DFT results

When an O atom (bonded to 1 Ga and 3 Zn at 1.86 to 2.04 Å) in gallium zinc oxide (amorphous, 1 Ga per 1 Zn) (defect-free, quenched sample 8) is calculated with HSE06 on r2SCAN geometries (remark: such values missed their lab check; a learned potential made the glass), the nuclear quadrupole coupling constant C_Q of ¹⁷O is -2.97 MHz.
When an O atom (of a hydroxyl; neighbours Zn at 2.01 Å (which has 4 O), Zn at 2.04 Å (4 O), Zn at 2.24 Å (5 O); H at 0.987 Å; 0.99 Å from the defect) at interstitial H (charge -1; as a hydroxyl; nearest metals Zn at 2.3 Å, Zn at 2.3 Å, Ga at 2.4 Å, Zn at 2.4 Å and Zn at 2.6 Å) in gallium zinc oxide (amorphous, 1 Ga per 5 Zn) is calculated with r2SCAN meta-GGA (remark: such values missed their lab check; a learned potential made the glass; it may ionize in a larger cell; metals trap two of the electrons, and in HSE06 such forms are almost never as stable as charge +1), the nuclear quadrupole coupling constant C_Q of ¹⁷O is -4.49 MHz and the EFG asymmetry parameter η is 0.85.
We ran r2SCAN meta-GGA on an O atom (bonded to 2 Ga and 1 Zn; 2.69 Å from the defect) at an O vacancy with one H 3.1 Å away (charge -1; as H on metal; the missing O was bonded to 1 In, 2 Ga and 1 Zn; the metals nearest to the vacant site are Zn at 1.6 Å, In at 2.0 Å, Ga at 2.3 Å, In at 3.2 Å and Ga at 3.4 Å) in amorphous InGaZnO4 of low density (5.24 g/cm³) (remark: such values missed their lab check; a learned potential made the glass; it may ionize in a larger cell; metals trap two of the electrons, and in HSE06 such forms are almost never as stable as charge +1) and found that its nuclear quadrupole coupling constant C_Q of ¹⁷O is 4.65 MHz and its EFG asymmetry parameter η is 0.39.
When an O atom (bonded to 3 Ga; 2.86 Å from the defect) at an O vacancy with one H 2.2 Å away (charge -1; as H on metal; the missing O was bonded to 2 Ga and 1 Zn; the metals nearest to the vacant site are Ga at 1.6 Å, Ga at 1.7 Å, Zn at 2.4 Å, Ga at 3.0 Å and Ga at 3.1 Å) in gallium zinc oxide (amorphous, 5 Ga per 1 Zn) is calculated with HSE06 on r2SCAN geometries (remark: such values missed their lab check; a learned potential made the glass; metals trap two of the electrons), the nuclear quadrupole coupling constant C_Q of ¹⁷O is 6.00 MHz.
When an O atom (bonded to 2 In, 1 Ga and 1 Zn; to 2 In and 1 Zn without the defect; 3.63 Å from the defect) at interstitial H (charge +1; as a hydroxyl; nearest metals Ga at 2.5 Å, Zn at 2.6 Å, Zn at 2.8 Å, In at 2.9 Å and In at 2.9 Å) in a-InGaZnO (In:Ga:Zn = 2:3:1) is calculated with HSE06 on r2SCAN geometries (remark: such values missed their lab check; a learned potential made the glass; the sign means little, as η is near 1), the nuclear quadrupole coupling constant C_Q of ¹⁷O is -1.31 MHz.
When an O atom (bonded to 3 In and 1 Zn; 3.33 Å from the defect) at an O vacancy (charge +2; the missing O was bonded to 3 In; nearest metals In at 2.5 Å, In at 2.6 Å, In at 2.6 Å, In at 3.4 Å and In at 3.4 Å) in indium zinc oxide (amorphous, 5 In per 1 Zn) is calculated with r2SCAN meta-GGA (remark: such values missed their lab check; a learned potential made the glass), the nuclear quadrupole coupling constant C_Q of ¹⁷O is -2.38 MHz and the EFG asymmetry parameter η is 0.65.
We ran r2SCAN meta-GGA on an O atom (bonded to 2 In and 2 Zn at 1.89 to 2.30 Å) in amorphous In-Zn oxide (In:Zn = 1:2) (defect-free, quenched sample 7) (remark: such values missed their lab check; a learned potential made the glass) and found that its nuclear quadrupole coupling constant C_Q of ¹⁷O is -2.08 MHz and its EFG asymmetry parameter η is 0.13.
We ran HSE06 on r2SCAN geometries on an O atom (bonded to 2 In and 1 Ga; 3.89 Å from the defect) at an O vacancy with two H 3.5 and 4.1 Å away (charge 0; as two H on metals; the missing O was bonded to 1 In and 2 Ga; the metals nearest to the vacant site are Ga at 2.0 Å, In at 2.0 Å, Ga at 2.3 Å, In at 3.0 Å and In at 3.5 Å) in indium gallium oxide (amorphous, 1 In per 2 Ga) (remark: such values missed their lab check; a learned potential made the glass) and found that its nuclear quadrupole coupling constant C_Q of ¹⁷O is 5.95 MHz.
We ran r2SCAN meta-GGA on an O atom (bonded to 2 In, 1 Ga and 1 Zn at 1.90 to 2.26 Å) in a-InGaZnO (In:Ga:Zn = 3:2:1) (defect-free, quenched sample 8) (remark: such values missed their lab check; a learned potential made the glass) and found that its nuclear quadrupole coupling constant C_Q of ¹⁷O is 1.70 MHz and its EFG asymmetry parameter η is 0.71.
When an O atom (neighbours Zn at 1.90 Å (which has 4 O), Zn at 1.97 Å (4 O), Zn at 2.00 Å (4 O), Zn at 2.09 Å (5 O); 3.06 Å from the defect) at an O vacancy with one H 4.0 Å away (charge -1; as H on metal; the missing O was bonded to 2 Ga and 2 Zn; the metals nearest to the vacant site are Ga at 1.3 Å, Zn at 1.8 Å, Zn at 2.0 Å, Zn at 3.1 Å and Ga at 3.6 Å) in a-InGaZnO (In:Ga:Zn = 1:3:6) is calculated with r2SCAN meta-GGA (remark: such values missed their lab check; a learned potential made the glass; metals trap two of the electrons, and in HSE06 such forms are almost never as stable as charge +1; includes a lasting rearrangement of the glass), the nuclear quadrupole coupling constant C_Q of ¹⁷O is 2.07 MHz and the EFG asymmetry parameter η is 0.15.
When an O atom (bonded to 1 Ga and 3 Zn at 1.88 to 2.13 Å) in amorphous Ga-Zn oxide (Ga:Zn = 1:2) (defect-free, quenched sample 3) is calculated with HSE06 on r2SCAN geometries (remark: such values missed their lab check; a learned potential made the glass), the nuclear quadrupole coupling constant C_Q of ¹⁷O is -3.17 MHz.
We ran HSE06 on r2SCAN geometries on an O atom (bonded to 2 In and 1 Zn at 1.97 to 2.09 Å) in amorphous In-Ga-Zn oxide (In:Ga:Zn = 2:1:2) (defect-free, quenched sample 6) (remark: such values missed their lab check; a learned potential made the glass) and found that its nuclear quadrupole coupling constant C_Q of ¹⁷O is 4.48 MHz.
When an O atom (bonded to 3 In and 1 Ga; 2.91 Å from the defect) at interstitial H (charge -1; as H on metal; nearest metals Ga at 1.7 Å, In at 1.9 Å, In at 2.3 Å, Zn at 3.2 Å and Ga at 3.5 Å) in a-InGaZnO (In:Ga:Zn = 3:1:2) is calculated with LAK on r2SCAN geometries (remark: such values missed their lab check; a learned potential made the glass; usually not the lowest form at this charge; the sign means little, as η is near 1), the nuclear quadrupole coupling constant C_Q of ¹⁷O is 2.46 MHz.
We ran HSE06 on r2SCAN geometries on an O atom (bonded to 1 In and 2 Ga; 2.73 Å from the defect) at interstitial H (charge -1; as H on metal; nearest metals Ga at 1.6 Å, In at 2.0 Å, In at 3.3 Å, Ga at 3.4 Å and Ga at 3.5 Å) in indium gallium oxide (amorphous, 1 In per 5 Ga) (remark: such values missed their lab check; a learned potential made the glass; usually not the lowest form at this charge; the sign means little, as η is near 1) and found that its nuclear quadrupole coupling constant C_Q of ¹⁷O is 5.07 MHz.
When an O atom (bonded to 3 In and 1 Zn; 2.71 Å from the defect) at an O vacancy (charge 0; the missing O was bonded to 2 In and 2 Zn; nearest metals In at 1.6 Å, In at 1.9 Å, Zn at 2.3 Å, Zn at 2.7 Å and Zn at 2.9 Å) in a-InGaZnO (In:Ga:Zn = 5:1:6) is calculated with r2SCAN meta-GGA (remark: such values missed their lab check; a learned potential made the glass; the sign means little, as η is near 1), the nuclear quadrupole coupling constant C_Q of ¹⁷O is 1.25 MHz and the EFG asymmetry parameter η is 0.91.
We ran r2SCAN meta-GGA on an O atom (bonded to 1 In and 3 Zn; 3.97 Å from the defect) at interstitial H (charge -1; as H on metal; nearest metals Zn at 1.6 Å, In at 1.9 Å, Zn at 2.2 Å, In at 3.2 Å and In at 3.2 Å) in indium zinc oxide (amorphous, 1 In per 1 Zn) (remark: such values missed their lab check; a learned potential made the glass; usually not the lowest form at this charge; the sign means little, as η is near 1) and found that its nuclear quadrupole coupling constant C_Q of ¹⁷O is 1.73 MHz and its EFG asymmetry parameter η is 0.90.
We ran HSE06 on r2SCAN geometries on an O atom (bonded to 3 In at 2.01 to 2.07 Å) in amorphous In-Ga-Zn oxide (In:Ga:Zn = 10:1:1) (defect-free, quenched sample 7) (remark: such values missed their lab check; a learned potential made the glass) and found that its nuclear quadrupole coupling constant C_Q of ¹⁷O is 5.82 MHz.
We ran HSE06 on r2SCAN geometries on an O atom (bonded to 3 Ga; 3.70 Å from the defect) at interstitial H (charge -1; as H on metal; nearest metals Ga at 1.5 Å, Ga at 2.6 Å, Ga at 2.6 Å, Ga at 2.7 Å and Ga at 3.4 Å) in amorphous Ga$_2$O$_3$ (remark: such values missed their lab check; a learned potential made the glass; usually not the lowest form at this charge) and found that its nuclear quadrupole coupling constant C_Q of ¹⁷O is 4.68 MHz.
When an O atom (bonded to 1 In and 2 Zn at 1.88 to 2.10 Å) in indium zinc oxide (amorphous, 1 In per 3 Zn) (defect-free, quenched sample 6) is calculated with r2SCAN meta-GGA (remark: such values missed their lab check; a learned potential made the glass), the nuclear quadrupole coupling constant C_Q of ¹⁷O is 2.87 MHz and the EFG asymmetry parameter η is 0.23.
When an O atom (bonded to 2 In and 2 Zn at 2.06 to 2.33 Å) in a-InGaZnO (In:Ga:Zn = 1:1:2) (defect-free, quenched sample 7) is calculated with HSE06 on r2SCAN geometries (remark: such values missed their lab check; a learned potential made the glass), the nuclear quadrupole coupling constant C_Q of ¹⁷O is -2.37 MHz.
We ran r2SCAN meta-GGA on an O atom (of a hydroxyl; neighbours Zn at 2.03 Å (which has 4 O), Zn at 2.12 Å (5 O), In at 2.14 Å (5 O); H at 0.995 Å; 1.0 Å from the defect) at interstitial H (charge +1; as a hydroxyl; nearest metals Zn at 2.4 Å, Zn at 2.4 Å, Zn at 2.4 Å, Zn at 2.6 Å and In at 2.7 Å) in amorphous In-Ga-Zn oxide (In:Ga:Zn = 1:1:4) (remark: such values missed their lab check; a learned potential made the glass; includes a lasting rearrangement of the glass) and found that its nuclear quadrupole coupling constant C_Q of ¹⁷O is -4.59 MHz and its EFG asymmetry parameter η is 0.72.
We ran LAK on r2SCAN geometries on an O atom (bonded to 2 In and 1 Ga; 3.44 Å from the defect) at an O vacancy holding one H (charge +1; as H on metal; the missing O was bonded to 4 In; nearest metals In at 2.2 Å, In at 2.2 Å, In at 2.5 Å, In at 2.6 Å and Ga at 3.6 Å) in amorphous In-Ga oxide (In:Ga = 2:1) (remark: such values missed their lab check; a learned potential made the glass) and found that its nuclear quadrupole coupling constant C_Q of ¹⁷O is 3.94 MHz.
We ran r2SCAN meta-GGA on an O atom (bonded to 3 In and 1 Ga; 4.00 Å from the defect) at interstitial H (charge -1; as H on metal; nearest metals Ga at 1.7 Å, In at 2.3 Å, Ga at 2.9 Å, Ga at 3.2 Å and In at 3.3 Å) in indium gallium oxide (amorphous, 3 In per 1 Ga) (remark: such values missed their lab check; a learned potential made the glass; usually not the lowest form at this charge) and found that its nuclear quadrupole coupling constant C_Q of ¹⁷O is -2.56 MHz and its EFG asymmetry parameter η is 0.85.
We ran r2SCAN meta-GGA on an O atom (bonded to 4 In; 2.84 Å from the defect) at an O vacancy holding one H (charge -1; as H on metal; the missing O was bonded to 3 In; nearest metals In at 1.7 Å, In at 1.9 Å, In at 2.2 Å, In at 3.3 Å and In at 3.7 Å) in indium zinc oxide (amorphous, 2 In per 1 Zn) (remark: such values missed their lab check; a learned potential made the glass; it may ionize in a larger cell; metals trap two of the electrons, and in HSE06 such forms are almost never as stable as charge +1) and found that its nuclear quadrupole coupling constant C_Q of ¹⁷O is -1.75 MHz and its EFG asymmetry parameter η is 0.44.
We ran r2SCAN meta-GGA on an O atom (bonded to 2 In, 1 Ga and 1 Zn; 2.94 Å from the defect) at an O vacancy holding one H (charge -1; as H on metal; the missing O was bonded to 2 In and 2 Zn; nearest metals Zn at 1.7 Å, Zn at 1.9 Å, In at 2.4 Å, Zn at 2.5 Å and Ga at 3.2 Å) in a-InGaZnO (In:Ga:Zn = 3:1:1) (remark: such values missed their lab check; a learned potential made the glass; it may ionize in a larger cell; metals trap two of the electrons, and in HSE06 such forms are almost never as stable as charge +1; includes a lasting rearrangement of the glass) and found that its nuclear quadrupole coupling constant C_Q of ¹⁷O is 1.55 MHz and its EFG asymmetry parameter η is 0.66.
We ran LAK on r2SCAN geometries on an O atom (bonded to 2 In and 1 Ga; to 2 In, 1 Ga and 1 Zn without the defect; 2.20 Å from the defect) at interstitial H (charge -1; as a hydroxyl; nearest metals Zn at 2.3 Å, Ga at 2.3 Å, In at 2.5 Å, Ga at 2.8 Å and Ga at 3.0 Å) in a-InGaZnO (In:Ga:Zn = 1:4:1) (remark: such values missed their lab check; a learned potential made the glass; metals trap two of the electrons, and in HSE06 such forms are almost never as stable as charge +1) and found that its nuclear quadrupole coupling constant C_Q of ¹⁷O is 4.45 MHz.
We ran HSE06 on r2SCAN geometries on an O atom (bonded to 3 In at 2.00 to 2.05 Å) in indium gallium oxide (amorphous, 1 In per 1 Ga) (defect-free, quenched sample 6) (remark: such values missed their lab check; a learned potential made the glass) and found that its nuclear quadrupole coupling constant C_Q of ¹⁷O is 6.28 MHz.
When an O atom (bonded to 1 In and 2 Ga at 1.86 to 2.19 Å) in a-InGaZnO (In:Ga:Zn = 1:2:1) (defect-free, quenched sample 8) is calculated with HSE06 on r2SCAN geometries (remark: such values missed their lab check; a learned potential made the glass), the nuclear quadrupole coupling constant C_Q of ¹⁷O is 5.50 MHz.
We ran HSE06 on r2SCAN geometries on an O atom (bonded to 1 In, 1 Ga and 2 Zn at 2.04 to 2.13 Å) in a-InGaZnO (In:Ga:Zn = 2:1:3) (defect-free, quenched sample 6) (remark: such values missed their lab check; a learned potential made the glass) and found that its nuclear quadrupole coupling constant C_Q of ¹⁷O is 2.94 MHz.
When an O atom (bonded to 3 Zn; to 4 Zn without the defect; 1.71 Å from the defect) at an O vacancy holding two H (charge +2; as one H on metal and a hydroxyl; the missing O was bonded to 4 Zn; nearest metals Zn at 1.9 Å, Zn at 2.0 Å, Zn at 2.2 Å, Zn at 2.4 Å and Zn at 2.7 Å) in indium zinc oxide (amorphous, 1 In per 5 Zn) is calculated with LAK on r2SCAN geometries (remark: such values missed their lab check; a learned potential made the glass), the nuclear quadrupole coupling constant C_Q of ¹⁷O is 3.77 MHz.